Simulation summary

DD-RSH-CAM run on monoclinic As2Se3 (P2_1/c), sulfur-on-selenium substitution (SSe), 4e Wyckoff site, 2 As neighbours, mean distance 2.41 Å (remark: this charge state isn't settled) finished: closest sulfur–arsenic distance, charge state -1 = 2.23 Å, displacement of S from the lattice site in charge state -1 = 0.21 Å, closest sulfur–arsenic distance, charge state -2 = 2.19 Å, displacement of S from the lattice site in charge state -2 = 0.33 Å